Calculated properties

Task: estimate the r2SCAN hyperfine tensors in a cluster-correlation expansion (single nuclei) result for 3C-SiC:NV⁻ (3% C-13, 0.58% Si-29) at an applied strain of (+1.2, +1.2, 0)%.
Answer: T2,Ramsey 1.02 µs

Q: What does r2SCAN hyperfine tensors in a cluster-correlation expansion give for the NV⁻ center with two Ge cap atoms in 3C-SiC containing 2.955% ¹³C and 0.5% ²⁹Si under (0, +0.6, 0)% strain?
A: The T2,Ramsey is 1.08 µs and the Hahn-echo T2 is 1.38 ms.